1. decomposition of RuO4* to RuO3* + O* over aluminum-terminated RuAl(100) with preadsorbed hydrogen (16.7 atoms/nm²), surface cell area 1.07 nm²: RPBE//rev-vdW-DF2 (remark: the saddle has no imaginary mode on a rigid slab; the surface itself rearranges; the layer rearranges into a higher form than its reference, and a lower one may exist) ETS − E(gas-phase reactant) -4.47 eV, change in apparent activation energy relative to the clean surface, both measured from the gas phase 1.04 eV
2. [TiCl5(H2O)]²⁻(aq), octahedrally coordinated, doublet spin state: ωB97M-V/SMD//B3LYP-D4 with no outer waters HOMO energy level (E_HOMO) -7.888 eV, lowest unoccupied MO energy (orbital may be spatially diffuse) 0.627 eV, implicit solvation energy -720.7 kJ/mol, dipole moment in the center-of-mass frame 7.91 D